Simulation summary

Crystal	Case	Method	Remark	Segregation energy at the most stable site, relative to a substitutional site in bulk Rh (negative = favorable segregation) [eV]
In at the Σ5 (001) twist grain boundary in fcc Rh	one solute atom per 0.72 nm²	RPBE	the same calculation in r2SCAN missed its lab check	-0.64
interfacial Al in coherently matched Rh(111)/Ru(0001)	interfacial solute density of one atom per 0.75 nm², 1:1 surface cells in coincidence at 0°, ruthenium layer strained by -0.6% and -0.6%	DFT (r2SCAN)	not checked against measurements; an idealized interface, with no sites tried inside the Ru	0.05